According to r²SCAN+rVV10, Np₂MnRb₂Te₆ (space group C2/m, no. 12) has a magnetic moment of 1.00 Bohr magnetons per atom.